Simulation summary

Compound  Symmetry  Functional  Remark  Formation energy from the elements [eV/atom]
LaNbO4  I41/a  LAK  doubtful: it includes the strain energy of another functional's geometry  -3.46
Ta4AuIn3  P4/mmm  SevenNet-l3i5 (machine-learned potential)  -  0.10
Sr2GaTaO6  C2/m  r2SCAN  -  -3.08
Ag2TlBSe4  I-4  LDA  -  -0.09
CdZn2SeS2  Cc  LDA  doubtful: it includes the strain energy of another functional's geometry  -0.72
RbScCdF6  P312  r2SCAN+SOC  -  -3.38
Ba2GeTe2F2  P-4m2  HSE06  -  -2.25
Sr2PtP  Amm2  vdW-DF2  -  -1.12